DFT results

compound; case; method; mean distance from the doped site to its 3 nearest neighbours [Å]; change in volume per atom [%]
β-As₂Te₃; Co_Te center (3-fold site), 1 of 21 replaced; r2SCAN+rVV10; 2.395; -3.375